DFT results

crystal  system  functional  remark  minimum F-Ga distance between adsorbate F and surface Ga [Å]  largest change in Cl-F bond length on adsorption [Å]
ClF₃/fluorinated β-Ga₂O₃(010) (F_t 2.9 nm⁻², F_br 8.7 nm⁻²)  molecularly adsorbed at 0.73 per nm²  r²SCAN+rVV10  the surface is metastable, as it has a lower form  1.88  0.302